{"compound": "Hg3CdS3Se", "space_group": "Amm2, orthorhombic", "method": "r2SCAN", "volume [Å³ per atom]": 26.8}
{"compound": "indium aluminum nitride (In4Al3N7)", "space_group": "R3m, rhombohedral", "system": "in the unit cell of Sc4Al3N7", "method": "HSE06", "mean distance to the nearest neighbour [Å]": 2.127, "mean distance from the In site to its 6 nearest neighbours [Å]": 2.224}
{"compound": "Si3Ge5", "space_group": "R3m", "system": "+1.5% biaxial strain in the (0001) plane", "method": "GFN1-xTB (tight binding)", "calculated smallest direct gap [eV]": 0.370}
{"compound": "barium uranium cobalt oxide (Ba2UCoO6)", "space_group": "Fm-3m, cubic", "method": "PBEsol+SOC", "remark": "doubtful", "density of states within about 0.2 eV of the Fermi level [states/eV per atom]": 0.570}
{"compound": "Sc2TeSe", "space_group": "P4/mmm, tetragonal", "method": "PET-OMAD-S (machine-learned potential)", "remark": "without LO-TO splitting", "highest zone-center phonon [cm⁻¹]": 271}
{"compound": "La3Ni2S6", "space_group": "I4/mmm", "system": "-2.4% biaxial strain in the (001) plane", "method": "LDA", "density of states within about 0.4 eV of the Fermi level [states/eV per atom]": 0.580}
{"compound": "cadmium dolomite (CdMgC2O6)", "method": "HSE06", "calculated smallest direct gap [eV]": 6.465}
{"compound": "Ca2MnO3", "space_group": "Immm", "method": "PBE0", "magnetic moment [μB per atom]": 0.00}
{"compound": "Ta-Cu compound Ta9Cu", "space_group": "Cmmm, orthorhombic", "method": "AM05", "calculated band gap [eV]": 0.00}
{"compound": "SnGe3Se3Te", "space_group": "Amm2", "system": "-1% biaxial strain in the (100) plane", "method": "r2SCAN", "onset of strong absorption (10 per μm) [eV]": 0.955, "reflectance at 589 nm [%]": 67.17, "refractive index at 589 nm": 4.953, "extinction coefficient at 589 nm": 4.991, "refractive index at 193 nm": 1.223, "extinction coefficient at 193 nm": 1.789}
{"compound": "Co4Pt3Ni3", "space_group": "P3m1", "method": "EAM (force field)", "lowest optical phonon at the zone centre (negative if imaginary) [cm⁻¹]": 29.24}
{"compound": "PdCuLi2K2S4", "space_group": "Cm, monoclinic", "method": "r2SCAN", "volume [Å³ per atom]": 21.5}